Simulation summary

HSE06-D3(BJ)//r2SCAN+rVV10 gives the reaction O-SiH3* + MeOH → O-SiH2(OMe)* + H2 (co-reactant's ligand exchange; following O-H* + SiH3(NiPr2) → O-SiH3* + HNiPr2; the grafted Si is bonded to one O of the surface) on α-cristobalite SiO2(101) at a hydroxyl coverage of 4.9 nm⁻² (one OH per silanol Si) (1.63 nm² supercell) (remark: r2SCAN+rVV10 missed its lab check on barriers; a higher saddle may lie on the way) an activation barrier (from the adsorbed state) of 1.45 eV, a transition-state energy (relative to the separated reactants) of 0.70 eV and a reverse barrier (from the adsorbed products) of 1.95 eV.
RPBE//r2SCAN+rVV10 gives the reaction NH2* → NH* + H* (decomposition of an adsorbed fragment; the group's H moves to a surface Ge atom that is three or more bonds from its site, and its N atom bonds to a surface Ge atom that is bonded to its site) at the two atoms of one dimer (Ge-NH2 and Ge-H) on otherwise adsorbate-free Ge(001)-(2×1) (2.56 nm² surface cell) (remark: r2SCAN+rVV10 missed its lab check on barriers) an activation barrier of 1.97 eV and a reverse barrier (from an intermediate) of 1.23 eV.
HSE06-D3(BJ)//r2SCAN+rVV10 with a ωB97M-V cluster correction gives the reaction N-H* + Ge(OMe)4 → N-Ge(OMe)3* + MeOH (first ligand exchange) on β-Si3N4(0001) slab with 6.0 NH2 and 6.0 NH surface sites per nm² (1.50 nm² supercell) (remark: r2SCAN+rVV10 missed its lab check on barriers) an activation barrier (from the adsorbed state) of 0.74 eV, a transition-state energy (relative to the separated reactants) of -0.08 eV, a reverse barrier (from the adsorbed products) of 0.69 eV and an overall barrier (largest rise from any state to a later one, desorption included) of 0.74 eV.
rev-vdW-DF2//r2SCAN+rVV10 gives the reaction O-H* + O-InMe2* → (O)2InMe* + CH4 (later ligand exchange; following O-H* + InMe3 → O-InMe2* + CH4; the grafted In is bonded to one O and one OH of the surface) on Si(100)-(2×1), with one OH and one H on each dimer, and every OH on the same side of the row (1.18 nm² cell) (remark: r2SCAN+rVV10 missed its lab check on barriers) an activation barrier of 1.09 eV and a reverse barrier (from the adsorbed products) of 1.26 eV.
rev-vdW-DF2//r2SCAN+rVV10 gives the reaction Si-H* + Si2Cl6 → Si-Si(SiCl3)Cl2* + HCl (ligand exchange on a hydrogen-ended surface; SiCl3 = trichlorosilyl) on Si0.5Ge0.5(100)-(2×1), with one H on each dimer atom (1.22 nm² cell) (remark: not checked against measurements; one random arrangement of the alloy) an activation barrier (from the adsorbed state) of 1.69 eV, a transition-state energy (relative to the separated reactants) of 1.24 eV, a reverse barrier (from the adsorbed products) of 0.96 eV and an overall barrier (largest rise from any state to a later one, desorption included) of 1.69 eV.